DFT results

With SevenNet-l3i5 (machine-learned potential), we obtain for a (110)-oriented surface of aluminium antimonide [F-43m] (17.6 Å thick film) a surface energy of 0.5 J/m2. Calculations on the (001) surface of beta-TaNO [P21/c] (7.7 Å film) with DFT (PBEsol) yield a surface energy of 1.9 J/m2.